crystal	symmetry	case	method	remark	result
wurtzite AlN	P63mc	Zn on Al's site next to interstitial H, charge -1, spin 1/2, about Cs symmetry, nucleus: N with 3 Al at 1.84 to 1.88 Å, 1 Zn at 2.04 Å and 1 H at 2.07 Å, 2.07 Å from the atom with the most spin, mean of 2 alike	r²SCAN on HSE06 geometries	this charge is never the stable one; in a test radical the isotropic part was over 25% off the all-electron value	isotropic hyperfine parameter A_iso of ¹⁴N 19.8 MHz; ¹⁴N dipolar HFCC A_dip (A∥ = A_iso + 2A_dip) 4.64 MHz
c-BN	-	defect pair of silicon at the boron position and the hydrogen interstitial, charge +1, spin 1/2, about C3v symmetry, nucleus: N with 3 B at 1.57 Å and 1 Si at 1.70 Å, 3.32 Å from the atom with the most spin	DD-PBE0 on HSE06 geometries	this charge is never the stable one	isotropic hyperfine parameter A_iso of ¹⁴N 4.93 MHz; ¹⁴N dipolar HFCC A_dip (A∥ = A_iso + 2A_dip) 0.40 MHz; ¹⁴N nuclear quadrupole coupling constant -0.65 MHz; Voronoi spin population of the atom 0.005 electrons
wurtzite GaN	P6₃mc, no. 186	defect pair of cadmium at the gallium position and sulfur at the nitrogen position, charge +1, spin 1/2, about C1 symmetry, nucleus: N with 3 Ga at 1.90 to 1.92 Å and 1 Cd at 2.10 Å, 3.63 Å from the atom with the most spin	r²SCAN on HSE06 geometries	in a test radical the isotropic part was over 25% off the all-electron value	isotropic hyperfine parameter A_iso of ¹⁴N 4.53 MHz; ¹⁴N dipolar HFCC A_dip (A∥ = A_iso + 2A_dip) 4.09 MHz